Computed values

crystal & space group & system & theory & remark & total-energy difference E − E(ordered C2) [meV atom⁻¹] \\
\hline
ordered Mg$_{0.5}$Cd$_{0.5}$Te$_{0.25}$Se$_{0.75}$ & Fmm2 & - & r2SCAN meta-GGA & - & 0.770 \\
MgCdZnSe$_2$S & P1 & P1 ordering, 56% unlike pairs & HSE06 hybrid DFT & - & -0.148 \\
Be2Ge2PSbAs2 & P1 & P1 order with 67% unlike pairs & HSE06 hybrid DFT & doubtful: it includes the strain energy of another functional's geometry & 0.002 \\
Y$_3$LuS$_4$Te$_2$ & P$\bar{1}$ & P$\bar{1}$ ordering, 43% unlike pairs & optB88-vdW & doubtful: it includes the strain energy of another functional's geometry & 0.615 \\
ordered BeSiP$_{1.5}$As$_{0.5}$ & Pm & P1 ordering, 50% unlike pairs & PBEsol+D3(BJ) & doubtful: it includes the strain energy of another functional's geometry & 70.11 \\
Cu$_2$ZnSnS$_2$Se$_2$ & P1 & P1 ordering, 50% unlike pairs & r²SCAN0 & doubtful: it includes the strain energy of another functional's geometry & 8.851 \\
Hf3TaSiGe & Aem2 & - & HSE06 hybrid DFT & doubtful: it includes the strain energy of another functional's geometry & -2.228 \\
CoAlCl6 & C2/c & - & rev-vdW-DF2 & - & 0.701 \\
Cu$_2$HgSnSe$_2$Te$_2$ & P1 & P1 ordering, 67% unlike pairs & DFT-LDA & doubtful: it includes the strain energy of another functional's geometry & 2.479 \\
GaAlBAs2P & P1 & P1 order with 50% unlike pairs & HSE06 hybrid DFT & - & -0.563 \\
ordered Hg$_{0.2}$Zn$_{0.4}$Cd$_{0.4}$S$_{0.2}$Te$_{0.8}$ & P1 & P1 ordering, 50% unlike pairs & Stillinger-Weber (force field) & - & 6.346 \\
MgLi2SiS2Se2 & Pm & Pm order with 50% unlike pairs & r2SCAN meta-GGA & doubtful: it includes the strain energy of another functional's geometry & 5.897 \\